Calculated properties

Calculations on a missing La atom in K1 La1 Na1 Nb1 O5 (space group P4/nmm) with r2SCAN with HSE06 band edges yield a zero-phonon line for electron capture in charge state -2 of 3.04 eV, a d_FC (electron capture, initial charge state -2) of 1.72 eV, a mean phonon energy ħω for electron capture at q = -2 of 51 meV, a lower bound on the HR factor for electron capture at charge -2 of 33.9, a classical electron capture barrier ΔE_b (initial charge -2) of 0.25 eV and a vertical emission energy for radiative electron capture by the -2 state of 1.32 eV.